- Tl₂AuCoF₆ (P1̄): r²SCAN magnetic moment 0.00 μB per atom
- TaNb₃Bi₄ (Pmm2): PBE volume 23.3 Å³ per atom
- PbCaNb₂O₆ (P4/mmm): WC formation energy -2.62 eV per atom
- MoSe₂, sheet, +1% uniaxial strain along the shortest lattice vector: rev-vdW-DF2 electron affinity 4.03 eV